Simulation summary

With GGA-PBEsol, we obtain for the Σ3(110)/(114)[1-10] asymmetric tilt boundary of body-centered cubic molybdenum (remark: the same calculation in r2SCAN missed its lab check) a grain boundary energy of 1.671 J/m².